Pb on the Cd site in cinnabar-type CdTe (1 in 12) was studied in hybrid DFT (HSE06) (remark: doubtful: it includes the strain energy of another functional's geometry), where its substitution energy E_sub equals 0.62 eV.